First-principles data

DFT (LDA) gives wurtzite AlN alloyed with La at 8.33% of the cation sites ((0001)-oriented film at +1% epitaxial strain, biaxial, one Al44La4N48 special quasirandom structure, uniform switching through the hexagonal layered (h-BN-type) phase) (remark: not checked against measurements) a ferroelectric switching barrier of 354.3 meV per formula unit, an end-point energy difference of the switching path (final minus initial) at fixed dopant arrangement of 1.0 meV per formula unit and a spontaneous polarisation along c, taken as half the switched charge of 123.1 μC cm⁻². ωB97M-V//ωB97X-D3(BJ) gives the gas-phase dissociative ionization e⁻ + MoCpCl → MoCp⁺ + Cl + 2 e⁻ (remark: not checked against measurements) a thermochemical reaction threshold ΔE(0 K) of 11.06 eV.